Calculated properties

Ti5Te4 [I4/m], Cu substituting for Ti (12-fold site), 1 in 15 by SOGGA → D(E) averaged from about 0.4 eV below to about 0.4 eV above E_F 0.855 states/eV per atom
Ca2IrSi [No. 160], neutral Si vacancy, simulation box of 28 atoms by BEEF-vdW → D(E) averaged from about 0.4 eV below to about 0.4 eV above E_F 0.702 states/eV per atom
CuMnZrS4 [No. 74], neutral Zr vacancy, simulation box of 28 atoms by r²SCAN → D(E) averaged from about 0.4 eV below to about 0.4 eV above E_F 0.389 states/eV per atom, spin polarization near E_F 66.72 %, total spin magnetic moment of the cell 12.01 μ_B, maximum site-projected spin moment 3.589 μ_B
Y2TiPd9 [P4/mmm], neutral Pd vacancy (site 4 of 4), 24-atom cell by MS-PBEl → D(E) averaged from about 0.4 eV below to about 0.4 eV above E_F 0.424 states/eV per atom
vanadium(IV) oxide [No. 12] by LAK → D(E) averaged from about 0.4 eV below to about 0.4 eV above E_F 0.356 states/eV per atom, spin polarization near E_F 99.92 %, maximum site-projected spin moment 1.436 μ_B
Ca2Ag5Zn2 [No. 123], Ga atom occupying a Zn lattice site, 1-in-8 replacement by WC → D(E) averaged from about 0.4 eV below to about 0.4 eV above E_F 0.383 states/eV per atom
TaNbCN [No. 156], neutral C vacancy (site 3 of 3), simulation box of 48 atoms by PBEsol → D(E) averaged from about 0.4 eV below to about 0.4 eV above E_F 0.380 states/eV per atom
Ti6Ru7Al16 [No. 225] by rev-vdW-DF2 → D(E) averaged from about 0.4 eV below to about 0.4 eV above E_F 0.757 states/eV per atom
ordered Ta0.5Nb0.5N [No. 150], C atom occupying a N lattice site (next to 2 Nb and 3 Ta), 1-in-18 replacement by PBEsol → D(E) averaged from about 0.4 eV below to about 0.4 eV above E_F 0.101 states/eV per atom
La2ScPd4Sb3 [No. 115], Ag atom occupying a Pd lattice site (site 2 of 3), doped with 25% silver by HSE06 → D(E) averaged from about 0.4 eV below to about 0.4 eV above E_F 0.327 states/eV per atom
Hf8C3N2 [No. 12], Se atom occupying a C lattice site (site 2 of 2), 1-in-6 replacement by r²SCAN → D(E) averaged from about 0.4 eV below to about 0.4 eV above E_F 0.434 states/eV per atom
L21 Co2FeAl, Ag atom occupying a Co lattice site, doped with 12.5% silver by PBEsol → D(E) averaged from about 0.4 eV below to about 0.4 eV above E_F 0.600 states/eV per atom, total spin magnetic moment of the cell 19.6 μ_B, maximum site-projected spin moment 2.763 μ_B